Computed values

| formula | space group | method | energy of formation [eV per atom] |
|---|---|---|---|
| ScPO4 | I-4 | SevenNet-l3i5 (machine-learned potential) | -2.8 |